Computed values

Q: What does r2SCAN+SOC give for Zr3Sn(001) surface in Cmcm (film thickness 10.3 Å)?
A: The WF is 4.05 eV.

Task: estimate the r2SCAN+rVV10 result for CaTlSCl in R3m.
Answer: cell volume per atom 27.5 Å³ per atom